DFT results

γ-P3N5 (space group Imm2), (100) surface by DFT (r2SCAN) → ionization energy 7.75 eV
GaLaTe<sub>3</sub> (space group P-1) by r2SCAN+rVV10 → magnetic moment 0.00 μB per atom
Ba<sub>2</sub>Sb<sub>2</sub>Te<sub>3</sub> (space group R-3m) by HSE06 with spin-orbit coupling → computed band gap 0.55 eV
(311) SnK<sub>2</sub>Te<sub>3</sub> surface (space group Cmce) by DFT (r2SCAN) → surface energy 0.25 J/m²
SnGa<sub>4</sub>O<sub>8</sub> (space group P2/m) by r2SCAN+rVV10 → density 5.92 g/cm³, cohesive energy 4.98 eV/atom
RaTl<sub>2</sub>GeTe<sub>4</sub> (space group P-42<sub>1</sub>c) by hybrid DFT (HSE06) → computed band gap 0.86 eV
Ga<sub>3</sub>ScO<sub>6</sub> (space group P2/m) by DFT (r2SCAN) → density 5.22 g/cm³, energy above competing phases 6 meV/atom, cohesive energy 5.48 eV/atom
K2HgZnH4 (space group I-42m) by hybrid DFT (HSE06) → computed least direct gap 3.93 eV, computed band gap with spin-orbit coupling 3.43 eV
MoLi<sub>2</sub>Te<sub>3</sub> (space group Cmc2<sub>1</sub>) by DFT (r2SCAN) → density 5.21 g/cm³, energy above competing phases 56 meV/atom, cohesive energy 3.29 eV/atom, states at Fermi level 0.22 per eV per atom
Re<sub>4</sub>La<sub>2</sub>BaO<sub>12</sub> (space group Amm2) by hybrid DFT (HSE06) → density 9.03 g/cm³, energy above competing phases 97 meV/atom
Cu<sub>2</sub>MnCr<sub>2</sub>WSr<sub>3</sub> (space group P-3m1), no spin by DFT (r2SCAN) → density 5.48 g/cm³, cohesive energy 3.30 eV/atom, states at Fermi level 0.728 per eV per atom
AlGaGeO<sub>5</sub> (space group P2/m), no spin by r2SCAN+U → density 5.16 g/cm³
Rh<sub>2</sub>MgCu<sub>3</sub>O<sub>6</sub> (space group C2/m), double counting: following, bands: pbesol, kelvin: 600 by PBEsol+DMFT at 600 K → magnetic ions' share of the states at the poorer edge of the gap by DMFT, taken as 0 if there is no gap or a wide band sets it 0.00 %
SnGe2 (space group P-1) by DFT (r2SCAN) → density 5.47 g/cm³, energy above competing phases 32 meV/atom, cohesive energy 3.64 eV/atom, states at Fermi level 0.00 per eV per atom
Au2GeMoO6 (space group P4/nmm) by DFT (r2SCAN) → computed least direct gap 1.26 eV
ZrScO<sub>2</sub>N (space group Ibca) by diffusion Monte Carlo on cohesion (with LDA's fixed nodes, against r2SCAN+rVV10) → correction by diffusion Monte Carlo to the cohesive energy -0.19 eV per atom
FeMnYB<sub>2</sub> (space group I-4m2) by DFT (r2SCAN) → volume 12.3 Å³ per atom
HfSi<sub>6</sub> (space group Cmcm) by DFT (r2SCAN) → formation energy 0.25 eV per atom
FeRbSiO<sub>4</sub> (space group C2) by DFT (r2SCAN) → formation energy -2.32 eV per atom
Ga<sub>2</sub>InMnTi<sub>4</sub> (space group Pmmm) by DFT (r2SCAN) → largest atomic moment 3.58 μB, magnetisation 0.00 T, size of the spin polarisation at Fermi level 0.00 %, lead of parallel spins over the best other order -10.7 meV per magnetic atom
CaTi2Te5 (space group Cm) by DFT (r2SCAN) → magnetic moment 0.00 μB per atom
ordered GaSb<sub>0.5</sub>As<sub>1.5</sub> (space group Cmc2<sub>1</sub>) by r2SCAN+rVV10 → volume 25.3 Å³ per atom
Te<sub>2</sub>SO<sub>3</sub> (space group P2<sub>1</sub>) by r2SCAN+rVV10 → formation energy -0.86 eV per atom
Al<sub>2</sub>GaNi<sub>4</sub> (space group I4/mmm) by the RPA on formation and cohesion (on r2SCAN's orbitals) → formation energy by the RPA -0.47 eV per atom, cohesive energy by the RPA 4.21 eV per atom
Al<sub>6</sub>Fe<sub>3</sub>MoSi<sub>2</sub> (space group P4/nmm) by DFT (r2SCAN) → bulk modulus 143 GPa
CrNbRuSe6 (space group Cm) by r2SCAN+rVV10 → density 6.57 g/cm³, energy above competing phases 173 meV/atom, cohesive energy 4.30 eV/atom, states at Fermi level 0.47 per eV per atom
Rb2PdCr2Te4 (space group Pm) by r2SCAN+rVV10 → bulk modulus 36 GPa
Cu2GeO4 (space group C2/m) by r2SCAN+U → largest altermagnetic splitting 0.60 eV, mean altermagnetic splitting 0.094 eV, lead of the best altermagnetic order over the best other 0.0 meV per magnetic atom
CsNdTe4 (space group P4/nbm) by r2SCAN+rVV10 → volume 38.2 Å³ per atom
SrGa2GeN4 (space group P3121) by DFT (r2SCAN) → formation energy -0.61 eV per atom
AlSc<sub>2</sub>N<sub>3</sub> (space group P-3m1) by DFT (r2SCAN) → magnetic moment 0.00 μB per atom
ScCr2Co (space group Imma) by DFT (r2SCAN) → magnetic moment 0.00 μB per atom